crystal  space group  system  theory  result
U3Fe2C5  I4/mmm  -  r²SCAN  ρ_calc 11.82 g/cm³; energy above the convex hull of competing phases 43 meV atom⁻¹; cohesion energy 6.54 eV per atom; electronic density of states at the Fermi level N(EF) 0.90 per eV per atom
Rb4RaU3O12  Amm2  no spin  r²SCAN+rVV10  ρ_calc 6.60 g/cm³; cohesion energy 5.86 eV per atom
ThNF  F4̄3m  -  r²SCAN  ρ_calc 9.56 g/cm³; cohesion energy 6.91 eV per atom
Co₃Sc₂F₁₅  Pmm2  -  r²SCAN+U  ρ_calc 3.00 g/cm³; energy above the convex hull of competing phases 30 meV atom⁻¹